Computed values

Formula; Symmetry; Theory; Remark; Energy relative to the composition-weighted average of MgO and ZnO in their Fm-3m forms [meV atom⁻¹]
Mg1 O4 Zn3; #221; PBE; doubtful: it includes the strain energy of another functional's geometry; -5.006
MgZnO2; P4/mmm; PBE; doubtful: it includes the strain energy of another functional's geometry; -6.502